Calculated properties

| Formula | Case | Method | Remark | Binding energy relative to an isolated H atom (positive if bound) with the Fermi level at the valence band maximum of Si0.5Ge0.5 [eV] | Binding energy with respect to free atomic hydrogen for a mid-gap Fermi level in Si0.5Ge0.5 (positive means favourable) [eV] | Eb vs. free H atom (EF = Ec of Si0.5Ge0.5, > 0 if bound) [eV] |
|---|---|---|---|---|---|---|
| P on Si's site with added H near the interface of pseudomorphic Si0.5Ge0.5 on Si(001) | 3.4 Å from interface 1 on the Si side | HSE06 | one site in one model; the passivant doesn't stay bonded at the defect; its depth differs with its charge; not checked against measurements | 0.93 | 1.30 | 1.66 |